Computed values

CaMgIn [Pnma] / PBE / computed band gap Eg 0.00 eV
NaLaAu4O8 [I-4] / HSE06 / computed band gap Eg 3.19 eV
YMgTl [P-62m] / HSE06 / computed band gap Eg 0.00 eV
RbMo3Te3 [P6_3/m] / HSE06 / computed band gap Eg 0.00 eV